DFT results

Compound  Space group  Case  Method  Density of states within about 0.4 eV of the Fermi level [states/eV per atom]
Y2CuAl3  P3m1  substitutional silver on the copper site (Ag_Cu), site fraction 1/4  HSE06 hybrid DFT  0.354